DFT results

indium pyrosilicate (P4_12_12, tetragonal) was studied in HSE06, where its calculated direct gap E_g^dir equals 4.72 eV. Within HSE06, ordered Ga0.2Al0.8As (Cmc2_1, orthorhombic) is found to have a calculated direct gap E_g^dir of 2.32 eV and a calculated E_gap with SO coupling of 2.05 eV.